Calculated properties

## BaTlGa (P63mc)
DFT-r2SCAN results
volume per atom: 31 Å³/atom

## GaSbO4 (Cmmm), gap: HSE06, wavelength: 589, thickness: 500
an independent-particle absorption spectrum (r²SCAN, shifted to HSE06's gap) results
Abbe coefficient: 35.8